Simulation summary

DD-r2SCAN run on low quartz (SiO2), Pt interstitial, net spin moment: 1 μB for charge -1, 0 μB for charge -2, metastable defect configuration for charge -1 (remark: one charge is never the lowest (negative U)) finished: mass-weighted displacement ΔQ between the charge states (-1/-2) = 4.62 amu^½ Å, largest displacement of an atom between the charge states (-1/-2) = 0.39 Å
rev-vdW-DF2//r2SCAN+rVV10 run on β-Si3N4(0001) at a coverage of 6.0 F nm⁻² plus 6.0 NH nm⁻², ligand transfer F* + HCl → Cl* + HF, which hands Cl to a top Si atom (originally bonded to 3 N and 1 F), simulation cell with a 1.50 nm² cross-section parallel to the surface (remark: not checked against measurements) finished: adsorption energy before reaction (negative if bound) = -0.22 eV, reaction energy (from the separated reactants to the separated products) = 0.58 eV, reaction energy (from the separated reactants to the adsorbed products, before desorption) = 0.37 eV, desorption energy of the gaseous product = 0.21 eV
r2SCAN-D4//ωB97X-D3(BJ) run on the gas-phase ion-pair formation e⁻ + SiCl4 → SiCl3⁺ + Cl⁻ + e⁻ (remark: not checked against measurements) finished: thermochemical threshold energy at 0 K = 8.94 eV
DFT (r2SCAN) run on bixbyite In2O3 (space group Ia-3, #206), pair made of C on the O site and F on the O site, lowest-energy configuration for each charge state (remark: not checked against measurements) finished: lowest principal value of the elastic dipole (positive if it expands the crystal) (charge +1, Fermi level at the valence band top) = -0.1 eV, middle principal value of the elastic dipole (positive if it expands the crystal) (charge +1, Fermi level at the valence band top) = 5.8 eV, highest principal value of the elastic dipole (positive if it expands the crystal) (charge +1, Fermi level at the valence band top) = 17.4 eV
DFT (r2SCAN) run on Σ = 3 (111) symmetric tilt boundary about [1-10] in bcc tungsten decorated with interstitial carbon, C boundary coverage Γ = 1/(0.17 nm²), extension normal to the boundary at 0 K with the in-plane lattice clamped, bicrystal with 30 sites, least width 4.5 Å and 14 Å between adjacent boundaries, its length with clean boundaries defining zero strain (remark: not fully relaxed) finished: radius of the largest void, to the nearest nucleus (at 27% strain) = 2.7 Å, largest lateral slip between neighbouring atoms (at 27% strain) = 2.1 Å
CCSD(T)//ωB97X-D3(BJ) run on ligand-exchange pathway from ZrF4 + SiH2Cl2 to ZrClF3 + SiH2ClF in the gas phase (remark: not checked against measurements; its basis overbinds saddles with such heavy atoms, so the barrier is probably too low) finished: activation enthalpy at 298 K (from separated reactants, singlet path) = 30.3 kJ/mol
r2SCAN + harmonic transition-state theory run on orthorhombic NiSi (space group Pnma, #62), interstitial He (He_i) diffusion, helium substitutes for and ejects a lattice silicon atom during migration, along [010], where diffusion is fastest (remark: not checked against measurements; most of the impurity would be trapped at vacancies, so a measured diffusivity would be lower) finished: log10 of the diffusivity in m²/s (100 °C) = -17.1, log10 of the diffusivity in m²/s (400 °C) = -12.1, log10 of the diffusivity in m²/s (800 °C) = -9.7, activation energy of diffusion (Arrhenius slope at 400 °C) = 0.85 eV, log10 of the diffusion prefactor D0 in m²/s (400 °C) = -5.7
harmonic transition-state theory on r2SCAN+rVV10//rev-vdW-DF2 run on reaction Rh(acac)(CO)2* + O* → Rh(CH3C(O)CHC(CH2)O)(CO)2* + OH* on Rh(111), acac: acetylacetonate (remark: the same calculation in rev-vdW-DF2 missed its lab check on barriers; the barrier may be too low, as DFT didn't follow the whole path; the slab's lower magnetic state isn't used) finished: log10 of the forward rate constant in s⁻¹ (200 °C, per site at unit coverages) = 3.5, log10 of the forward rate constant in s⁻¹ (300 °C, per site at unit coverages) = 5.1, log10 of the forward rate constant in s⁻¹ (400 °C, per site at unit coverages) = 6.2, log10 of the backward rate constant in s⁻¹ (300 °C, per site at unit coverages) = 2.6
DFT (r2SCAN) run on oxygen-vacancy–sulfur complex near the interface of an amorphous Al2O3 film on amorphous InGaZnO4, 0.2 Å deep in a-InGaZnO4, measured from interface 1 (remark: one site in one model; one charge is only metastable; the glass itself may hold the carrier; includes a wider rearrangement of the stack; the same calculation in HSE06 missed its lab check) finished: transition level above valence band of amorphous InGaZnO4 (+4/+3) = 2.11 eV
r2SCAN+rVV10 run on rock salt AlN with Zn on 4.17% of the cation sites and Zr on 4.17% of the cation sites, stress-free, one quasi-random Al44Zn2Zr2N48 cell finished: effective coordination number of Al = 5.9, mean bond length of Al = 2.028 Å, effective coordination number of Zr = 6.0, mean bond length of Zr = 2.136 Å, effective coordination number of Zn = 5.9, mean bond length of Zn = 2.137 Å
transition-state theory with Eckart tunneling on ωB97M-V//ωB97X-D3(BJ) run on gas-phase protolysis Rh(cod)Cp + HCOOH → Rh(HCOO)(cod) + CpH, cod: 1,5-cyclooctadiene (remark: this method missed its lab check on rates; part of the path wasn't followed, so the barrier may be higher) finished: log10 of the rate constant in cm³ molecule⁻¹ s⁻¹ (100 °C, high-pressure limit) = -29.4, log10 of the rate constant in cm³ molecule⁻¹ s⁻¹ (200 °C, high-pressure limit) = -26.5, log10 of the rate constant in cm³ molecule⁻¹ s⁻¹ (300 °C, high-pressure limit) = -24.5, log10 of the rate constant in cm³ molecule⁻¹ s⁻¹ (400 °C, high-pressure limit) = -23.1
ωB97M-V/SMD//B3LYP-D4 run on H3PO4-induced gallium–oxygen bond cleavage in [Ga(OH)3–OSi(OH)3]⁻ (a molecular model of gallium silicate) in aqueous medium, 1 M etchant, 3 more waters treated explicitly, bond from the metal to the incoming group forms first (remark: this method missed its lab check; no saddle was found, so a constrained structure stands in for it; includes the metal's uptake of water; the metal may hold too few waters; forms with a further bridge, which can be much lower, were left out) finished: Gibbs energy of the third transition state relative to the separated reactants (Ga-O breaks, 25 °C) = -8.3 kJ/mol